{"compound": "In2Se2SrTe2", "space_group": "F222, #22", "method": "HSE06", "calculated band gap [eV]": 2.13}
{"compound": "AsAuI", "space_group": "P-1, #2", "method": "HSE06", "calculated band gap [eV]": 1.14}
{"compound": "MgMoN2", "space_group": "P63/mmc", "method": "QSGW", "calculated band gap [eV]": 1.38}
{"compound": "cadmium beryllium tin oxide (Cd16Be7SnO24)", "space_group": "Pm, #6", "system": "no spin", "method": "r²SCANh", "calculated band gap [eV]": 0.00}